Calculated properties

B at the bcc W Σ19 (116)[1-10] symmetric tilt boundary, one solute per 0.62 nm² of boundary area; r²SCAN (remark: not checked against measurements); ΔE_FS, interstitial solute from bulk W to the cleaved surface, solute not relocated after cleavage (negative if bound) -3.75 eV